DFT results

Formula; Space group; Method; Result
ScHfBi; I4/mmm; r2SCAN; DOS at the Fermi level (SOC included) 0.96 per eV per atom
NpCrOS₂; No. 12; r2SCAN; calculated energy gap including spin-orbit interaction 0.00 eV